{"formula": "AlGaSc", "sg": "P4/nmm, #129", "xc": "vdW-DF-cx", "ΔEf [eV/atom]": -0.52}
{"formula": "TiZr2TaN2", "sg": "Amm2, #38", "xc": "MS0", "remark": "doubtful: it includes the strain energy of another functional's geometry", "ΔEf [eV/atom]": -1.18}
{"formula": "Ga4InAs5", "sg": "I-4m2, #119", "xc": "DFT (PBEsol)", "ΔEf [eV/atom]": -0.28}
{"formula": "LiKSe", "sg": "Pnma, #62", "xc": "DFT (r2SCAN)", "ΔEf [eV/atom]": -1.37}